Computed values

r²SCAN run on hexagonal ScHBr₂ (P6₃/mmc, No. 194) finished: bulk modulus = 24 GPa
r²SCAN run on cubic ordered Sr₀.₂₅Ca₀.₇₅O (Pm3̄m, No. 221) finished: bulk modulus = 110 GPa